Within mBEEF, Cu5Pt2Co2 (Imm2, no. 44) (remark: doubtful: it includes the strain energy of another functional's geometry) is found to have a formation energy referenced to the I4/mmm phases of Co4Cu5 and Pt4Cu5 of -60.63 meV/atom.